First-principles data

* tetragonal LiSb (space group P4/mmm, tetragonal): r2SCAN lattice constant a 3.162 angstrom, c-axis length 4.323 angstrom
* alpha-GeTe(11-20) slab (space group R3m, rhombohedral), 12.5 Å film: PBE EA 3.93 eV; vs lab value: GeTe (R3m): electron affinity 4.2 eV (2e+20 carriers per cm³, from Al-Al2O3-GeTe junction, tunnelling)
* tetragonal K2NiF4 (space group I4/mmm, tetragonal), neutral native potassium interstitial (K_i), 28-atom cell: PBEsol (remark: doubtful) calculated maximum bandgap in the neighbourhood of the Fermi energy 1.260 eV
* tetragonal Ta8N5 (space group P4/mmm, tetragonal), antimony atom occupying a tantalum lattice site (SbTa) (site 4 of 4), 6.25% Sb: PBEsol mean density of states in a window of roughly ±0.4 eV centred on EF 0.488 states/eV per atom